Computed values

Mo4MnGaSe8 (space group F-43m), -1% biaxial strain in the (111) plane by BEEF-vdW => density of states within about 0.4 eV of the Fermi energy 0.403 states/eV per atom, spin polarization around the Fermi energy -77.09 %, maximum local spin moment 2.744 Bohr magnetons